Computed values

compound, theory, result
"Si migration along the Si¹⁺–Ge–O path with Ge substituting for Si¹⁺ at the Si(111)/SiO₂ interface (model A, entry 16, Si–Si = 2.30 Å, ∠Si–O–Si = 135°)", hybrid DFT (HSE06), formation energy with respect to the atom in crystalline silicon 0.79 eV; reaction energy ΔE for the diffusion step 0.400 eV; migration energy barrier 2.41 eV
"silicon atom hopping along the O-Si⁴⁺-O linkage at a rough interface between Si(001) and SiO₂ (around site 8, Si-O-Si bond angles of 128° and 133°)", "HSE06 (VASP, on a learned potential's structure, mesh: 2)", formation energy with respect to the atom in crystalline silicon 5.05 eV
"O hopping along Si⁰-Si¹⁺-O at a Si(001)/SiO2 interface, model A (entry 16: Si-Si 2.34 Å, Si-O-Si 139°)", "HSE06 (CP2K, on a learned potential's structure, mesh: 2)", formation energy with respect to the atom in crystalline silicon -0.33 eV
P diffusion step along Si³⁺-O-Si⁴⁺ linkage no. 5 (θ(Si-O-Si) = 132°) at the model C (110) Si/SiO₂ interface, "r2SCAN (VASP, relaxed, arrangements: 3)", formation energy with respect to the atom in crystalline silicon 2.46 eV
nitrogen migration along the C-O-Si⁴⁺ bridge with carbon in place of one Si⁴⁺ in model A of amorphous SiO₂ (across 2: Si-O-Si angle of 123°), "HSE06 (VASP, on a learned potential's structure)", formation energy with respect to the atom in crystalline silicon 1.52 eV
"antimony jump along Si(IV)-O-Si(IV) in amorphous SiO₂ model A (across bridge 2, Si-O-Si bond angle of 123°)", "r2SCAN (VASP, on a learned potential's structure, spin orbit: False)", formation energy with respect to the atom in crystalline silicon 3.40 eV
"Ga hop along Si(II)-O-Si(II) (thick SiO₂/Si(001) interface, model E, across site 19, θ(Si-O-Si) = 150°)", "HSE06 (CP2K, on relaxed structures, arrangements: 3, force limit: 0.02, spin orbit: False)", formation energy with respect to the atom in crystalline silicon 2.87 eV
"helium diffusion jump along Si⁰–Si¹⁺–O in SiO₂/Si(110) interface model B (entry 28, d(Si–Si) = 2.34 Å, ∠Si–O–Si = 133°)", "r2SCAN (VASP, on a learned potential's structure, cutoff ev: 700)", formation energy with respect to the atom in crystalline silicon -1.18 eV
"Si(110)/SiO₂ interfacial Ge hop (path Si⁰-Si³⁺-O, model D, entry #12, r(Si-Si) = 2.36 Å, θ(Si-O-Si) = 127°)", hybrid DFT (HSE06), formation energy with respect to the atom in crystalline silicon 2.16 eV; reaction energy ΔE for the diffusion step 3.84 eV; migration energy barrier 3.93 eV
"Te hopping along O-Si⁴⁺-O in amorphous SiO2, model C (around 1: Si-O-Si 109° and 131°)", hybrid DFT (HSE06), formation energy with respect to the atom in crystalline silicon 0.42 eV; reaction energy ΔE for the diffusion step 0.230 eV; migration energy barrier 1.90 eV
"B migration along the Si¹⁺–Si¹⁺–O path at the Si(110)/SiO₂ interface (model A, entry 29, Si–Si bond length 2.38 Å, Si–O–Si bond angle 143°)", hybrid DFT (HSE06), formation energy with respect to the atom in crystalline silicon 2.40 eV; reaction energy ΔE for the diffusion step -0.150 eV; migration energy barrier 1.28 eV
"Pb diffusion jump via O-Ge-O, with Ge occupying the Si⁴⁺ site, in SiO₂/Si(111) interface model B (around site 1, ∠Si-O-Si = 124° and 143°)", hybrid DFT (HSE06), formation energy with respect to the atom in crystalline silicon 1.53 eV
S migration step via Si(+1)–O–Si(+4) at crossing 10 (135° Si–O–Si angle) of the model C Si(110)–SiO₂ boundary, hybrid DFT (HSE06), formation energy with respect to the atom in crystalline silicon 0.9 eV; reaction energy ΔE for the diffusion step 0.270 eV; migration energy barrier 0.87 eV
"As migration along Si²⁺–O–Si⁴⁺ at a rough Si(001)/SiO₂ interface (across 15, Si–O–Si bond angle 142°)", "HSE06 (VASP, on relaxed structures, force limit: 0.015, mesh: 3)", formation energy with respect to the atom in crystalline silicon 1.68 eV
"Si(0)-Si(III)-O hop of C at the interface of (110) silicon with SiO₂ (structural model H, entry 17, 2.34 Å Si-Si bond, 129° Si-O-Si angle)", "r2SCAN (VASP, relaxed, arrangements: 3)", formation energy with respect to the atom in crystalline silicon 1.81 eV
"Be migration step along O–Ge_Si–O in a-SiO₂ (Ge for Si⁴⁺, model E, site 141, θ(Si–O–Si) = 164°, 120°)", "r2SCAN (VASP, relaxed, arrangements: 3)", formation energy with respect to the atom in crystalline silicon -0.85 eV